Simulation summary

PET-OMAD-S (machine-learned potential) run on K2ZnGeCl6 (R3), (10-10) in-plane biaxial strain of +3%, no out-of-plane cell relaxation finished: elastic strain energy = 2.768 meV atom⁻¹, average in-plane stress (σxx + σyy)/2 (tensile > 0) = 0.464 GPa
GGA-PBEsol run on RuAl2 (I4/mmm), +2.25% [001] uniaxial strain finished: elastic strain energy = 4.437 meV atom⁻¹, σ_uniaxial (tensile > 0) = 4.483 GPa
rVV10 run on ZrSe5 (Cmcm), -2.4% uniaxial strain along [001], other dimensions held finished: elastic strain energy = 3.742 meV atom⁻¹, σ_uniaxial (tensile > 0) = -1.891 GPa
r²SCAN run on LiO (C2/m), -3.6% [010] uniaxial strain finished: elastic strain energy = 4.098 meV atom⁻¹, σ_uniaxial (tensile > 0) = -3.350 GPa
SevenNet-l3i5+D3(BJ) (machine-learned potential) run on Hg2Zn3Se4Te (R3m), (0001) in-plane biaxial strain of +1%, no out-of-plane cell relaxation finished: elastic strain energy = 1.914 meV atom⁻¹, average in-plane stress (σxx + σyy)/2 (tensile > 0) = 1.132 GPa
r2SCAN+D3(BJ) run on LaBrI2 (Cmcm), +3% equibiaxial strain in (010) finished: elastic strain energy = 13.20 meV atom⁻¹, average in-plane stress (σxx + σyy)/2 (tensile > 0) = 1.796 GPa
PET-OMat-S (machine-learned potential) run on half-Heusler MgPtSb, +0.5% equibiaxial strain in (110) finished: elastic strain energy = 0.348 meV atom⁻¹, average in-plane stress (σxx + σyy)/2 (tensile > 0) = 0.497 GPa
GGA-PBEsol run on HgZnSeS (Cc), +2.4% uniaxial deformation along [010], cell otherwise fixed finished: elastic strain energy = 4.144 meV atom⁻¹, σ_uniaxial (tensile > 0) = 2.311 GPa
r²SCAN run on MgCdSTe (P3m1), -0.5% [0001] uniaxial strain finished: elastic strain energy = 0.129 meV atom⁻¹, σ_uniaxial (tensile > 0) = -0.285 GPa
r2SCAN+SOC run on Ba2ZnWO6 (Fm-3m), +3.6% biaxial strain in the (110) plane finished: elastic strain energy = 26.55 meV atom⁻¹, average in-plane stress (σxx + σyy)/2 (tensile > 0) = 8.321 GPa
PET-OMAD-S (machine-learned potential) run on BeHg3S4 (I-42m), +1% equibiaxial strain in (001) finished: elastic strain energy = 0.864 meV atom⁻¹, average in-plane stress (σxx + σyy)/2 (tensile > 0) = 0.632 GPa
SOGGA11 run on GaIn4P2As3 (Imm2), +3% equibiaxial strain in (001) finished: elastic strain energy = 8.363 meV atom⁻¹, average in-plane stress (σxx + σyy)/2 (tensile > 0) = 1.663 GPa
PET-OMAD-S (machine-learned potential) run on ZrAgGa2 (P4/mmm), +1.5% equibiaxial strain in (001) finished: elastic strain energy = 2.737 meV atom⁻¹, average in-plane stress (σxx + σyy)/2 (tensile > 0) = 1.590 GPa
PET-OMAD-S (machine-learned potential) run on MoPt (Pmma), +2.4% shear strain between [010] and [001] finished: elastic strain energy = 3.819 meV atom⁻¹, shear stress component = 3.424 GPa
r²SCAN run on Ba3SrNb2O9 (P-3m1), +2% uniaxial strain along [11-20] finished: elastic strain energy = 2.929 meV atom⁻¹, σ_uniaxial (tensile > 0) = 2.975 GPa
EAM (force field) run on B2 CoFe (Pm-3m), -3% biaxial strain in the (111) plane finished: elastic strain energy = 27.59 meV atom⁻¹, average in-plane stress (σxx + σyy)/2 (tensile > 0) = -13.49 GPa